Computed values

formula  space group  functional  remark  alloy formation enthalpy from the R-3m parent compounds As2Te3 and P2Te3 [meV/atom]
AsP3Te6  Pm  HSE12s  doubtful: it includes the strain energy of another functional's geometry  -14.64